crystal; case; method; result
otherwise clean InN(11-20); reaction H* + H* → H2(g) (recombinative desorption) at two bonded surface atoms (In-H and N-H), 1.40 nm² cell; r2SCAN+rVV10; "TS distance between the two H atoms that become bonded 0.96 Å; transition-state interatomic distance of the In–H bond broken in the reaction 2.13 Å; transition-state interatomic distance of the N–H bond broken in the reaction 1.43 Å; lower bound on ν_imag at the transition state 1355 1/cm"
otherwise clean GaAs(110); reaction H* + H* → H2(g) (recombinative desorption) at two top atoms that face each other across a trough (Ga-H and As-H), 1.35 nm² cell; r2SCAN+rVV10; "TS distance between the two H atoms that become bonded 1.23 Å; transition-state interatomic distance of the Ga–H bond broken in the reaction 1.74 Å; transition-state interatomic distance of the As–H bond broken in the reaction 1.72 Å; lower bound on ν_imag at the transition state 1105 1/cm"